Simulation summary

1. a-Si3N4 with 4.3 NH2/nm² and 4.3 NH/nm², (cyclopentadienyl)tris(dimethylamido)hafnium adsorbed on a full inhibitor layer of butylamine (bound by BuNH2 → C4H11N*; 1.7 per nm²), 1.16 nm² cell: optB88-vdW//r2SCAN+rVV10 (remark: not checked against measurements; one patch of a glass that a learned potential made; the slab has a lower form) ΔE_ads for the molecularly adsorbed state (negative = stable) -1.35 eV